Calculations on an F atom (bonded to B, and to Ti of the surface) of intact adsorbed BF3 on bare anatase TiO2(101) (coverage 0.86 per nm²) with HSE06 ΔSCF on r²SCAN+rVV10 geometries (remark: its lab check passed, but had no case like this) yield a F 1s BE (vs. E$_{vac}$ of the adsorbate-free surface, one-point calibration to experiment) of 691.02 eV.